transition-state theory on r2SCAN+rVV10 run on isolated Ir(ads) on biaxially strained Cu(110) (ε = −3%, compressive) (remark: not checked against measurements; the adatom is metastable, as it's lower once it enters or rearranges the surface; the adatom is partly embedded, or the surface buckles under it; the prefactor is assumed, and may be tenfold off; only a scale, as the barrier is under 3 kT) finished: rate per path of exchange with a surface atom (250 °C) = 3.6e+11 s⁻¹, rate per path of exchange with a surface atom (400 °C) = 6.4e+11 s⁻¹